Relaxed structures from a DFT study of SiHCl2 adsorbed on Si-terminated IrSi(011) (axes b < a < c) precovered with 7.6 Si per nm²

They can include metastable forms and reference structures, such as a clean host or a free molecule. Learned potentials proposed many of the starting structures, and made any amorphous part.

A slab (Cl2HIr48Si61), relaxed in rev-vdW-DF2 with the first 48 atoms held:
112
Lattice="13.176 0 0 -5.5698 11.9409 0 0 0 25" pbc="T T F"
Si 6.923 2.416 6
Si -0.296 2.818 6
Si 2.237 5.401 6
Si 8.194 5.803 6
Si -2.449 8.386 6
Si 3.507 8.788 6
Si 6.04 11.371 6
Si -1.179 11.774 6
Ir 0.398 0.6 6.788
Ir 4.62 2.107 6.788
Ir 8.888 3.585 6.788
Ir -0.066 5.092 6.788
Ir 4.201 6.571 6.788
Ir 8.423 8.078 6.788
Ir -0.485 9.556 6.788
Ir 3.737 11.063 6.788
Ir 6.696 0.194 7.05
Ir 10.963 1.672 7.05
Ir 2.009 3.179 7.05
Ir 6.277 4.657 7.05
Ir -2.677 6.164 7.05
Ir 1.59 7.643 7.05
Ir 5.812 9.15 7.05
Ir -3.096 10.628 7.05
Si 2.703 0.961 7.837
Si 8.66 1.364 7.837
Si 11.193 3.947 7.837
Si 3.973 4.349 7.837
Si 6.506 6.932 7.837
Si -0.713 7.334 7.837
Si 1.82 9.917 7.837
Si 7.777 10.319 7.837
Si 12.434 0.724 8.916
Si 5.215 1.126 8.916
Si 7.747 3.709 8.916
Si 0.528 4.111 8.916
Si 3.061 6.694 8.916
Si 9.018 7.096 8.916
Si -1.625 9.68 8.916
Si 4.331 10.082 8.916
Ir 10.131 0.415 9.704
Ir 1.222 1.894 9.704
Ir 5.444 3.401 9.704
Ir 9.712 4.879 9.704
Ir 0.758 6.386 9.704
Ir 5.025 7.864 9.704
Ir -3.929 9.371 9.704
Ir 0.339 10.849 9.704
Ir 6.652 10.477 9.944
Ir 3.315 0.005 10.024
Ir 7.533 1.519 9.962
Ir -1.379 2.983 10.027
Ir 2.851 4.502 9.973
Ir 7.107 5.966 10.031
Ir -1.838 7.484 9.951
Ir 2.422 8.959 10.042
Si 3.515 2.3 10.747
Si 9.513 2.644 10.726
Si -1.166 5.28 10.73
Si 4.832 5.628 10.74
Si 7.334 8.264 10.72
Si 0.136 8.62 10.724
Si 2.633 11.256 10.744
Si -4.533 11.6 10.695
Si 0.076 2.011 11.802
Si 6.027 2.516 11.847
Si 8.533 4.986 11.813
Si 1.349 5.458 11.819
Si 3.878 7.977 11.826
Si -3.336 8.451 11.828
Si -0.803 10.968 11.818
Si 5.136 11.447 11.825
Ir -2.638 6.198 12.539
Ir 5.878 9.202 12.488
Ir 6.744 0.249 12.58
Ir 2.057 3.249 12.618
Ir 8.309 2.736 12.827
Ir 1.584 7.667 12.824
Ir -1.051 8.692 12.837
Ir -3.071 10.659 12.849
Ir 7.441 11.681 12.768
Ir 4.093 1.246 12.897
Ir 10.97 1.7 12.867
Ir -0.608 4.202 12.884
Ir 6.275 4.704 12.941
Ir 3.651 5.751 12.854
Ir 7.885 7.192 12.882
Ir 3.211 10.18 12.886
Si 1.773 0.976 13.559
Si 10.259 3.989 13.585
Si 0.9 9.957 13.603
Si 9.1 0.464 13.741
Si 4.372 3.48 13.735
Si 5.571 7.038 13.669
Si 8.218 9.428 13.702
Si -0.282 6.413 13.765
Si 9.201 6.129 14.637
Si 4.624 9.167 14.623
Si 5.403 0.172 14.662
Si 0.62 3.041 14.65
Si 2.418 6.616 14.75
Si 12.246 0.987 14.767
Si 7.532 3.974 14.841
Si -1.861 9.968 14.811
Si 7.453 1.445 15.017
Si -1.953 7.434 14.985
Si 6.601 10.457 14.969
Si 2.625 4.243 15.093
Si 2.742 7.635 16.834
H 2.779 9.12 16.938
Cl 4.413 6.84 17.762
Cl 1.062 7.047 17.918

A slab (Cl2HIr48Si61), relaxed in rev-vdW-DF2 with the first 48 atoms held:
112
Lattice="13.176 0 0 -5.5698 11.9409 0 0 0 25" pbc="T T F"
Si 6.923 2.416 6
Si -0.296 2.818 6
Si 2.237 5.401 6
Si 8.194 5.803 6
Si -2.449 8.386 6
Si 3.507 8.788 6
Si 6.04 11.371 6
Si -1.179 11.774 6
Ir 0.398 0.6 6.788
Ir 4.62 2.107 6.788
Ir 8.888 3.585 6.788
Ir -0.066 5.092 6.788
Ir 4.201 6.571 6.788
Ir 8.423 8.078 6.788
Ir -0.485 9.556 6.788
Ir 3.737 11.063 6.788
Ir 6.696 0.194 7.05
Ir 10.963 1.672 7.05
Ir 2.009 3.179 7.05
Ir 6.277 4.657 7.05
Ir -2.677 6.164 7.05
Ir 1.59 7.643 7.05
Ir 5.812 9.15 7.05
Ir -3.096 10.628 7.05
Si 2.703 0.961 7.837
Si 8.66 1.364 7.837
Si 11.193 3.947 7.837
Si 3.973 4.349 7.837
Si 6.506 6.932 7.837
Si -0.713 7.334 7.837
Si 1.82 9.917 7.837
Si 7.777 10.319 7.837
Si 12.434 0.724 8.916
Si 5.215 1.126 8.916
Si 7.747 3.709 8.916
Si 0.528 4.111 8.916
Si 3.061 6.694 8.916
Si 9.018 7.096 8.916
Si -1.625 9.68 8.916
Si 4.331 10.082 8.916
Ir 10.131 0.415 9.704
Ir 1.222 1.894 9.704
Ir 5.444 3.401 9.704
Ir 9.712 4.879 9.704
Ir 0.758 6.386 9.704
Ir 5.025 7.864 9.704
Ir -3.929 9.371 9.704
Ir 0.339 10.849 9.704
Ir 7.537 1.522 9.949
Ir 3.312 0.01 10.028
Ir -1.371 2.989 10.019
Ir 2.846 4.502 9.97
Ir 7.11 5.97 10.029
Ir -1.835 7.486 9.967
Ir 2.42 8.953 10.033
Ir 6.652 10.47 9.956
Si 9.53 2.644 10.697
Si -1.167 5.284 10.743
Si 4.826 5.632 10.728
Si 7.322 8.267 10.735
Si 2.647 11.25 10.73
Si -4.547 11.608 10.714
Si 3.515 2.302 10.752
Si 0.143 8.614 10.753
Si 0.085 2.027 11.819
Si 6.024 2.503 11.828
Si 8.566 4.999 11.801
Si 1.348 5.506 11.849
Si 3.853 7.984 11.817
Si -3.333 8.436 11.809
Si -0.787 10.975 11.831
Si 5.16 11.442 11.832
Ir 6.77 0.26 12.51
Ir 5.856 9.188 12.55
Ir 2.059 3.238 12.622
Ir -2.626 6.235 12.609
Ir -3.084 10.674 12.738
Ir 8.331 2.732 12.769
Ir 3.626 5.727 12.831
Ir 7.457 11.666 12.843
Ir 4.113 1.245 12.893
Ir 11.004 1.71 12.852
Ir -0.592 4.246 12.9
Ir 6.29 4.697 12.871
Ir 7.891 7.195 12.887
Ir 1.595 7.703 12.941
Ir -1.032 8.752 12.871
Ir 3.208 10.192 12.896
Si 1.802 0.988 13.565
Si 10.267 3.964 13.562
Si 5.579 6.984 13.589
Si 9.118 0.484 13.712
Si -0.307 6.481 13.728
Si 0.888 10.036 13.688
Si 4.423 3.464 13.754
Si 8.252 9.4 13.794
Si 9.105 6.014 14.647
Si 5.496 0.208 14.65
Si 0.688 3.19 14.676
Si 4.532 9.13 14.65
Si -2.423 9.574 14.725
Si 12.257 1.036 14.793
Si 7.553 3.968 14.772
Si 2.855 6.963 14.838
Si 7.481 1.495 14.962
Si 2.772 4.435 15.042
Si 6.561 10.448 14.998
Si -2.073 7.224 15.064
Cl 2.472 0.539 16.846
Si -2.212 10.592 16.837
H -0.882 10.711 17.487
Cl -3.365 9.398 18.091

A slab (Cl2HIr48Si61), relaxed in rev-vdW-DF2 with the first 48 atoms held:
112
Lattice="13.176 0 0 -5.5698 11.9409 0 0 0 25" pbc="T T F"
Si 6.923 2.416 6
Si -0.296 2.818 6
Si 2.237 5.401 6
Si 8.194 5.803 6
Si -2.449 8.386 6
Si 3.507 8.788 6
Si 6.04 11.371 6
Si -1.179 11.774 6
Ir 0.398 0.6 6.788
Ir 4.62 2.107 6.788
Ir 8.888 3.585 6.788
Ir -0.066 5.092 6.788
Ir 4.201 6.571 6.788
Ir 8.423 8.078 6.788
Ir -0.485 9.556 6.788
Ir 3.737 11.063 6.788
Ir 6.696 0.194 7.05
Ir 10.963 1.672 7.05
Ir 2.009 3.179 7.05
Ir 6.277 4.657 7.05
Ir -2.677 6.164 7.05
Ir 1.59 7.643 7.05
Ir 5.812 9.15 7.05
Ir -3.096 10.628 7.05
Si 2.703 0.961 7.837
Si 8.66 1.364 7.837
Si 11.193 3.947 7.837
Si 3.973 4.349 7.837
Si 6.506 6.932 7.837
Si -0.713 7.334 7.837
Si 1.82 9.917 7.837
Si 7.777 10.319 7.837
Si 12.434 0.724 8.916
Si 5.215 1.126 8.916
Si 7.747 3.709 8.916
Si 0.528 4.111 8.916
Si 3.061 6.694 8.916
Si 9.018 7.096 8.916
Si -1.625 9.68 8.916
Si 4.331 10.082 8.916
Ir 10.131 0.415 9.704
Ir 1.222 1.894 9.704
Ir 5.444 3.401 9.704
Ir 9.712 4.879 9.704
Ir 0.758 6.386 9.704
Ir 5.025 7.864 9.704
Ir -3.929 9.371 9.704
Ir 0.339 10.849 9.704
Ir 3.315 0.003 10.021
Ir 7.53 1.518 9.985
Ir -1.375 2.985 10.031
Ir 2.853 4.503 9.985
Ir 7.114 5.972 10.015
Ir -1.837 7.491 9.96
Ir 6.641 10.459 10.003
Ir 2.442 8.976 10.056
Si 3.512 2.298 10.745
Si 9.527 2.647 10.718
Si -1.173 5.285 10.733
Si 4.839 5.644 10.721
Si 0.146 8.627 10.703
Si 2.62 11.279 10.715
Si -4.528 11.598 10.698
Si 7.309 8.261 10.756
Si 0.078 2.018 11.803
Si 6.029 2.465 11.837
Si 8.566 4.998 11.805
Si 1.35 5.446 11.818
Si -3.335 8.475 11.836
Si -0.801 10.991 11.824
Si 5.146 11.434 11.828
Si 3.932 7.979 11.866
Ir 2.053 3.246 12.637
Ir -2.628 6.208 12.559
Ir 6.73 0.235 12.7
Ir 1.607 7.665 12.748
Ir 8.323 2.714 12.796
Ir 6.315 4.692 12.827
Ir 3.678 5.729 12.836
Ir -1.04 8.686 12.813
Ir 5.828 9.135 12.78
Ir 3.215 10.21 12.794
Ir 7.425 11.659 12.756
Ir 4.088 1.266 12.905
Ir 11.001 1.716 12.884
Ir -0.595 4.223 12.894
Ir 7.931 7.22 12.883
Ir -3.068 10.674 12.871
Si 1.771 0.981 13.562
Si 10.261 3.991 13.593
Si 0.93 9.9 13.551
Si 4.4 3.502 13.698
Si -0.259 6.444 13.748
Si 5.661 6.891 13.716
Si 8.188 9.468 13.714
Si 9.117 0.491 13.753
Si 5.314 0.237 14.718
Si 12.399 1.063 14.712
Si 0.667 3.132 14.67
Si 9.238 6.147 14.657
Si 2.468 6.667 14.715
Si 4.606 9.793 14.717
Si 7.555 3.985 14.769
Si -1.788 9.972 14.777
Si -1.901 7.46 15.033
Si 7.45 1.441 15.056
Si 2.708 4.303 15.134
Si 6.775 10.645 15.246
Cl 5.696 6.828 15.897
Si 3.282 8.394 16.112
Cl 1.492 9.567 16.416
H 3.669 8.142 17.529
